Y2OS2 in No. 14, (001) face, 6.7 Å film by DFT (LDA) (remark: doubtful: it includes the strain energy of another functional's geometry) -> E_surf 1.0 J m⁻²
Y2Pt2In in No. 127, (100) face, 7.7 Å film by DFT-PBEsol -> E_surf 1.6 J m⁻²
Y4RuCu3 in No. 123, (110) face, 7.2 Å film by DFT-PBEsol -> E_surf 1.3 J m⁻²
CaAl2Si2-type BaMg2As2 in No. 164, (11-20) face, 13.4 Å film by DFT-HSE06 -> E_surf 0.7 J m⁻²
RuPt3 in No. 123, (110) face, 3.9 Å film by DFT-r2SCAN -> E_surf 2.3 J m⁻²
MgLa2 in No. 63, (001) face, 11.4 Å film by DFT-r2SCAN (remark: doubtful: the cells may differ in a second way, such as a distortion that only some of them made, so their differences needn't come from the stated change) -> E_surf 0.8 J m⁻²
Si2C in No. 119, (100) face, 9.7 Å film by DFT-r2SCAN -> E_surf 1.5 J m⁻²
Lu2Au2In in No. 127, (100) face, 11.6 Å film by HISS (remark: doubtful: it includes the strain energy of another functional's geometry) -> E_surf 1.4 J m⁻²
YScCu2 in No. 123, (110) face, 4.7 Å film by PET-OMat-S (machine-learned potential) -> E_surf 0.9 J m⁻²
InBiO4 in No. 65, (100) face, 10.2 Å film by MACE-MPA-0 (machine-learned potential) -> E_surf 0.9 J m⁻²
Ni5Si2 in Cccm, (110) surface, 10.0 Å film by DFT-HSE06 (remark: doubtful: it includes the strain energy of another functional's geometry) -> E_surf 2.0 J m⁻²
Hf4AlC2Se in P-6m2, (11-20) surface, 6.6 Å film by HISS (remark: doubtful: it includes the strain energy of another functional's geometry) -> E_surf 2.4 J m⁻²